Simulation summary

crystal & symmetry & functional & density of states within about 0.2 eV of the Fermi level [states/eV per atom] & Drude plasma energy (mean over directions) [eV] & Drude plasma energy (in the basal plane) [eV] & Drude plasma energy (along c) [eV] & resistivity times mean free path, ρλ (mean over directions) [10⁻¹⁶ Ω m²] & resistivity times mean free path, ρλ (in the basal plane) [10⁻¹⁶ Ω m²] \\
\hline
Sr$_{2}$Cu$_{2}$GeSi & P4mm & DFT (r2SCAN) & 0.455 & 4.032 & 4.831 & 1.446 & 17.03 & 11.93 \\